Calculated properties

Compound & System & Functional & Remark & Shortest interfacial P-Si bond, adsorbate P to substrate Si [Å] & Largest Δr(P–H) upon adsorption [Å] \\
\hline
PH$_3$ on the bare Si(111) (2×2) adatom–rest-atom surface & molecular adsorption, coverage 0.65 nm⁻² & r2SCAN+rVV10 & the gap nearly closes, so it's sensitive to the cell and method & 2.28 & -0.011 \\